Computed values

When Cl substituting for O (next to 3 Ir) in MoIr3O8 [R-3] (1 in 16) is calculated with PBEsol, the mean density of states in a window of roughly ±0.4 eV centred on EF is 0.371 states/eV per atom. When a neutral V vacancy (3-fold site) in Ta2NbV3N6 [P-6] (36-atom cell, from the pure elements) is calculated with r²SCAN+D3(BJ)-ATM, the E_form is 4.41 eV.